compound	space group	case	functional	Drude plasma frequency from r2SCAN, SOC-corrected where applicable [eV]
alpha-Ta5Si3	I4/mcm	spin-orbit: if heavy	the bands' velocities (r²SCAN, with PBEsol's spin-orbit correction)	3.61
TiW7	P4/mmm	-	the bands' velocities (r²SCAN, with PBEsol's spin-orbit correction)	5.71
HgIn2Te2	P2_1/m	-	the bands' velocities (r²SCAN, with PBEsol's spin-orbit correction)	4.04
ScHfN2	R-3m	spin-orbit: if heavy	the bands' velocities (r²SCAN, with PBEsol's spin-orbit correction)	6.74
WP	P6_3/mmc	-	the bands' velocities (r²SCAN, with PBEsol's spin-orbit correction)	5.95
TaMo2	I4/mmm	spin-orbit: if heavy	the bands' velocities (r²SCAN, with PBEsol's spin-orbit correction)	6.75
W2RhPt3	Pmm2	spin-orbit: if heavy	the bands' velocities (r²SCAN, with PBEsol's spin-orbit correction)	5.89
TaMo3	Imma	spin-orbit: if heavy	the bands' velocities (r²SCAN, with PBEsol's spin-orbit correction)	6.27
HfAl3	I4/mmm	spin-orbit: if heavy	the bands' velocities (r²SCAN, with PBEsol's spin-orbit correction)	4.46
TaV3B6	Amm2	spin-orbit: if heavy	the bands' velocities (r²SCAN, with PBEsol's spin-orbit correction)	4.40
Hf3C2N	P-3m1	-	the bands' velocities (r²SCAN, with PBEsol's spin-orbit correction)	5.19
HfTiCuAl5	Pmm2	spin-orbit: if heavy	the bands' velocities (r²SCAN, with PBEsol's spin-orbit correction)	4.84
Ta2WMo3	P-3m1	-	the bands' velocities (r²SCAN, with PBEsol's spin-orbit correction)	7.15
Ta2ZnAl5	P4/mmm	spin-orbit: if heavy	the bands' velocities (r²SCAN, with PBEsol's spin-orbit correction)	2.68
Hf2ZrB4N	R-3m	spin-orbit: if heavy	the bands' velocities (r²SCAN, with PBEsol's spin-orbit correction)	5.03
Sc5As4Te	Immm	-	the bands' velocities (r²SCAN, with PBEsol's spin-orbit correction)	3.07
W5Si9P	I4mm	spin-orbit: if heavy	the bands' velocities (r²SCAN, with PBEsol's spin-orbit correction)	2.76
rock-salt ScSb	Fm-3m	spin-orbit: if heavy	the bands' velocities (r²SCAN, with PBEsol's spin-orbit correction)	2.58
Hf2InP	P6_3/mmc	spin-orbit: if heavy	the bands' velocities (r²SCAN, with PBEsol's spin-orbit correction)	3.02
Pt4ZnSi3	Pm	spin-orbit: if heavy	the bands' velocities (r²SCAN, with PBEsol's spin-orbit correction)	4.07
Ta2NbRe2	I4/mmm	spin-orbit: if heavy	the bands' velocities (r²SCAN, with PBEsol's spin-orbit correction)	4.87
Sc2HfN3	P-3m1	-	the bands' velocities (r²SCAN, with PBEsol's spin-orbit correction)	5.35
Ir3Sn2Ge	P-62m	spin-orbit: if heavy	the bands' velocities (r²SCAN, with PBEsol's spin-orbit correction)	5.54
MgRhTe	F-43m	spin-orbit: if heavy	the bands' velocities (r²SCAN, with PBEsol's spin-orbit correction)	5.01